{"compound": "ScSF", "space_group": "P4_2/mmc", "method": "DFT (r2SCAN)", "ε_elec from r2SCAN": 5.14}
{"compound": "MnIr2Be", "space_group": "Fm-3m", "method": "DFT (r2SCAN)", "net magnetization [μB/atom]": 0.00}